First-principles data

With r2SCAN+rVV10, we obtain for AlMeCl2 adsorbed on bare Ru(0001) (molecular adsorption, coverage 0.99 nm⁻²) (remark: at best metastable, as a reacted form is lower in r2SCAN+rVV10) an adsorbate net charge from Bader analysis of 0.13 e and a work function change upon adsorption of -0.08 eV.